Simulation summary

Formula; Symmetry; Case; Functional; Result
Co-Mn compound CoMn; P3m1; -; PBEsol+SOC; "density of states within about 0.2 eV of the Fermi energy 1.438 states/eV per atom; highest spin magnetic moment among all atomic sites 1.172 μB; largest single-atom μ_orb (magnitude) 0.050 μB"
palladium lead bromide PdPbBr6; R-3m; at the lattice parameters of PdPbCl6; r2SCAN+rVV10; "mean nearest-neighbor separation 2.506 Å; Br-site bond distance averaged over the first neighbor shell 2.422 Å"
Ta-Nb compound Ta4Nb5; I4/mmm; -; DFT (r2SCAN); ΔHf 0.00 eV per atom
Co2Ta2SiGe; Pm; at the lattice parameters of Ta2Pt2SiGe; hybrid DFT (HSE06); calculated Eg 0.00 eV
titanium chromium aluminum carbide TiCr2AlC2; P63/mmc; -; MACE-MPA-0 (machine-learned potential); average volume per atom 10.7 Å³/atom
Ru3Ga; Fm-3m; on the lattice of Co3Ga; BEEF-vdW; calculated Eg 0.00 eV
Mg2PAs3; Cmc21; -; DFT (PBEsol); bulk modulus B0 52 GPa
pre-perovskite TiPbO3; -; pressurized to 10 GPa; DFT (r2SCAN); directionally averaged hole effective mass (harmonic mean) 0.945 m₀